crystalline AlP (F-43m) containing 6.25 Zn_Al impurities per hundred Al sites (1.5×10²¹ cm⁻³) (neutral dopants in a periodic supercell, undoped r2SCAN lattice parameters, without SOC) was studied in TASK on r2SCAN geometries (remark: not checked against measurements), where its Fermi level below the valence band edge (undoped host with as many holes in jellium) equals 0.211 eV.